[r2SCAN] Hg3Li in P6_3/mmc, no. 194: mean atomic volume = 21.6 A^3/atom
[r2SCAN] NiAuAg6In4 in Cm: mean atomic volume = 18.2 A^3/atom
[LDA] ordered In0.5Ga0.5As0.5Sb0.5 in R3m, no. 160, (11-20) facet, 8.8 Å film (remark: doubtful: it includes the strain energy of another functional's geometry): γ_surf = 0.50 J/m²
[PBE] TiHfTaNbO8 in P-1: ΔH_f = -2.92 eV atom⁻¹
[PBE0@PBE] germanium, (001) facet, 4.3 Å film, hydrogen-capped: calculated lowest direct bandgap = 3.883 eV
[r2SCAN] MnNaP in P4/nmm, no. 129: total magnetic moment per atom = 0.66 μB/atom
[MACE-MPA-0 (machine-learned potential)] ordered Hf0.5Zr0.5SiO4 in I-4m2, no. 119, neutral Si monovacancy (V_Si) (site 2 of 2), 36-atom cell, from the pure elements: formation enthalpy = 14.39 eV
[PBE] ZnK4P2 in R-3m, no. 166, (11-20) facet, 13.9 Å film (remark: doubtful: it includes the strain energy of another functional's geometry): γ_surf = 0.39 J/m²
[rev-vdW-DF2] VLiO2 in P4/mmm, no. 123, Pd substitutional on Li (Pd_Li), 1 in 8 (remark: doubtful: it includes the strain energy of another functional's geometry): substitution energy E_sub = 6.65 eV
[LDA] ordered Cs0.75Rb0.25BaI3 in Pm, no. 6 (remark: doubtful: it includes the strain energy of another functional's geometry): ΔE_mix vs. Pnma CsBaI3 and Pnma RbBaI3 = 0.383 meV/atom
[LDA] CaCo2P2 in I4/mmm, (100) surface, 3.8 Å film (remark: doubtful: it includes the strain energy of another functional's geometry): γ_surf = 1.75 J/m²
[PBE+D3(BJ)] W3Nb2S5Se5 in Cm, no. 8: mean atomic volume = 19.1 A^3/atom
[PBE] IrWO4 in Cmmm, no. 65: bulk modulus K = 263 GPa
[PBEsol] δ-hafnium mononitride, (001) facet, 11.3 Å film: workfunction = 2.44 eV; vs measured: HfN (Fm-3m): work function 3.7 eV
[PBE] Pt3IrSi4 in Pm, no. 6, Mn substitutional on Ir (Mn_Ir), 1 in 4: length of lattice vector a = 5.523 angstrom, unit-cell parameter b = 3.585 angstrom, lattice parameter c = 6.044 angstrom, mean distance between the dopant and its 10 nearest neighbours = 2.603 angstrom, ΔV_atom/V_atom = -0.890 %
[SevenNet-l3i5 (machine-learned potential)] MnFe2 in P-3m1 (remark: without LO-TO splitting): highest-frequency Γ mode without LO–TO splitting = 244 cm⁻¹